Calculated properties

With r2SCAN, we obtain for cubic AuInLaZn (space group F-43m) a colour parameter L* of 84, a redness (a*) of 0.00, a b* coordinate in CIELAB colour space of 17 and a chroma C* of 17.

Calculations on tetragonal NbPt12Ti3 (space group P4/mmm) with r2SCAN yield a colour parameter L* of 82, a redness (a*) of 4, a b* coordinate in CIELAB colour space of -4 and a chroma C* of 6.